DFT results

With DFT (r2SCAN), we obtain for Ag4 F2 O1 [C2/m] (remark: metallic, and in good metals electrons carry most of the heat) a B/G of 4.34, a longitudinal sound velocity v_L of 3.65 km/s, a transverse sound velocity of 1.53 km/s, an average sound velocity of 1.73 km/s, a Debye temperature T_D of 212 K and a minimum lattice contribution to the thermal conductivity of 0.63 W/mK.

With DFT (r2SCAN), we obtain for Co1 Rh1 Y6 [Pmn2₁] a magnetisation μ_0M of 0.029 T and a spin polarization P at the Fermi energy of 11 %.

With DFT (r2SCAN), we obtain for Al2 Pd6 Sr3 [Im3̄m] an atomic volume of 21.0 Å³ per atom.

With DFT (r2SCAN), we obtain for Mg5Pt4In [P4/mmm] a lightness (L*) of 87, an a* coordinate in CIELAB color space of 0.00, a b* (CIELAB color) of 5 and a C* value in CIELAB color space of 5.

With hybrid DFT (HSE06), we obtain for Bi2O3 [Fdd2] a calculated smallest valence-to-conduction band separation at the same k-point of 3.44 eV, a calculated energy gap including spin-orbit interaction of 2.52 eV and a calculated direct gap E_g,dir with spin-orbit coupling included of 2.75 eV. Experimentally, Bi2O3 (phase not stated) has a band gap of 2.8 eV (n-type electrode). Experimentally, Bi2O3 (β, tetragonal, P-421c) has a band gap of 2.58 eV.

With DFT (r2SCAN), we obtain for As2 Co1 Sc2 [P6₃/mmc] a mean net atomic charge of Sc from Bader analysis of 1.61 e, a mean net atomic charge of Co from Bader analysis of -0.33 e and a mean net atomic charge of As from Bader analysis of -1.44 e.

With r²SCAN+rVV10, we obtain for Cl1 H1 In1 [I4/mmm] a formation energy per atom of -0.64 eV per atom.

Calculations on Ga2 Ru1 V5 [P4̄m2] with DFT (r2SCAN) yield an atomic volume of 13.3 Å³ per atom.